Computed values

SrTiO3(001) (tetragonal, SrO-terminated), bare before adsorption of 5.0 HF per nm² (periodic surface cell, 1.21 nm² in area) was studied in r2SCAN+rVV10 (remark: a rebuilt layer, which a real surface needn't reach; from a provisional projection), where its mean F-Sr ICOHP for added fluorine bonded to 2 Sr equals -1.02 eV and its ⟨ICOBI⟩(F–Sr), added F, CN_Sr = 2 equals 0.12.